First-principles data

formula  symmetry  functional  remark  energy of formation [eV per atom]
Cu<sub>2</sub>SSe<sub>2</sub>Si  Cmc2<sub>1</sub>, No. 36  N12  doubtful: it includes the strain energy of another functional's geometry  -0.29
pyrite N<sub>2</sub>Pd  -  DFT-r2SCAN  -  0.43